First-principles data

Crystal, System, Theory, Remark, Result
reaction Ru(cymene)(tmm)* → Ru(cyclo[C(CH(CH3)2)CHCHC(CH2)CHCH])(tmm)* + H* on Ru(0001) precovered with 5.0 H per nm², "1.59 nm² cell, cymene: p-cymene, tmm: trimethylenemethane", harmonic transition-state theory on optB88-vdW//rev-vdW-DF2, "the same calculation in rev-vdW-DF2 missed its lab check on clean surfaces' barriers; the search may have missed a lower arrangement of the layer; may be too fast, as any rise to the separated fragments isn't counted", log10(k_f/s⁻¹) at 200 °C 10.3; log10(k_f/s⁻¹) at 300 °C 10.8; log10(k_f/s⁻¹) at 400 °C 11.1
MoO(OH)I2(ads) → MoO2I2(ads) + H(ads) on the Mo(110) surface, -, harmonic transition-state theory on optB88-vdW//rev-vdW-DF2, the same calculation in rev-vdW-DF2 missed its lab check on barriers, "log10(k_f/s⁻¹) at 200 °C 7.6; log10(k_f/s⁻¹) at 300 °C 8.5; log10(k_f/s⁻¹) at 400 °C 9.1; log10 of the reverse rate coefficient in s⁻¹ per surface site at 300 °C, for unit coverages of the reacting species -0.9"